First-principles data

r²SCAN predicts that Zr₂N₂Te (Immm) has a net spin moment of 0.0 μB per atom.
r²SCAN predicts that HoCuO₂ (P2₁/c) (remark: 4f moments left out) has a net spin moment of 0.0 μB per atom.
r²SCAN predicts that Ca₃Ni₂GeSi₃O₁₅ (C2/c) has a net spin moment of 0.0 μB per atom.
r²SCAN gives LuCoAl (Pnma) a net spin moment of 0.0 μB per atom.